DFT results

When InAlP2 (space group P-4m2) in which Mg replaces 6.25% of the In atoms (6.8×10²⁰ cm⁻³) (alloy with chemical order, periodic uncharged dopants, r2SCAN-optimized lattice of the undoped material, site-symmetry group -42m) is calculated with r2SCAN (remark: not checked against measurements), the interatomic distance from Mg averaged over its first nearest neighbors (1NN) is 2.512 Å, the shift of Mg away from its nominal lattice site is 0.00 Å and the average distance from the original host atom to its nearest neighbors before substitution is 2.538 Å.